Calculated properties

## orthorhombic Re3Nb in Cmmm
WC results
cell volume per atom: 15.4 Å^3/atom

## alpha-SrSi2
DFT (PBEsol) results
Hill-averaged shear modulus GH: 31.88 GPa
Hill-averaged Young's modulus: 81.87 GPa
second-order elastic constant C11: 86.47 GPa
second-order elastic constant C12: 51.60 GPa
second-order elastic constant C44: 47.71 GPa
Poisson's ratio (Hill): 0.284

## monoclinic GeSi2O6 in C2, -0.8% (001) biaxial strain
RPBE results
theoretical smallest direct gap: 5.166 eV

## orthorhombic ordered CsSnCl1.5Br1.5 in Pmm2, -1.2% (001) biaxial strain
r2SCAN meta-GGA results
hole conductivity effective mass (directional harmonic mean): 0.110 m_e
strain-induced change in total energy: 1.068 meV atom⁻¹
⟨σ∥⟩ (tension positive): -0.386 GPa

## rhombohedral Al3Ti2 in R-3m
DFT (PBEsol) results
cell volume per atom: 16.3 Å^3/atom

## Co3Au3Al2 in Fmmm
optB86b-vdW results
magnetic moment: 0.31 μB per atom

## tetragonal ordered SrZr0.5Ti0.5O3 in P4/mmm, at a pressure of 3 GPa
DFT (PBE) results
CBM effective mass: 0.62 m_e

## orthorhombic InB7N8 in Amm2
HSE06@PBE results
theoretical electronic band gap: 1.76 eV

## AlB2-type NbB2 in P6/mmm
optB88-vdW results
remark: without LO-TO splitting
ω_max(Γ): 750 cm⁻¹

## trigonal Al10WTa in P312
SevenNet-l3i5 (machine-learned potential) results
remark: without LO-TO splitting
ω_max(Γ): 325 cm⁻¹

## Zn2SeTe in R3m, +2% uniaxial strain along [0001]
DFT-LDA results
strain-induced change in total energy: 2.869 meV atom⁻¹
axial stress under uniaxial loading (tensile positive): 1.882 GPa

## cubic Al12Mo in Im-3
DFT (PBE) results
ρ_calc: 3.199 g/cm3
mean nearest-neighbour distance: 2.732 angstrom
unit-cell parameter a: 7.581 angstrom
mean distance d_avg of the 12 nearest atoms from the Mo site: 2.732 angstrom
observed: density = 3.28 g/cm³ (pycnometric), a = 7.573 Å (body-centred cubic)